Hf3Rh2AuAl3 in P-62m by PBEsol -> E_f -0.77 eV atom⁻¹
tetragonal Fe5Nb4Sc in #123, uniaxial [100] strain of +2.4% by PBEsol -> net spin moment 0.29 μB per atom